spin-polarised G0W0@HSE06 (with PBEsol+U's spin-orbit coupling added) gives FeV(BO₃)₂ in R32, rhombohedral a conduction-band-edge exchange splitting ΔEex (G₀W₀/HSE06 + SOC) of 0.00 eV, a HSE06+G0W0 band gap with spin-orbit coupling of 3.24 eV and an offset of the lowest unoccupied d level above the conduction band edge from HSE06-based G₀W₀ including spin-orbit coupling of 0.00 eV.
spin-polarised G0W0@HSE06 (with PBEsol+U's spin-orbit coupling added) gives vanadium(II) sulfide in P6₃/mmc, hexagonal a conduction-band-edge exchange splitting ΔEex (G₀W₀/HSE06 + SOC) of 0.00 eV, a HSE06+G0W0 band gap with spin-orbit coupling of 2.56 eV and an offset of the lowest unoccupied d level above the conduction band edge from HSE06-based G₀W₀ including spin-orbit coupling of 0.00 eV.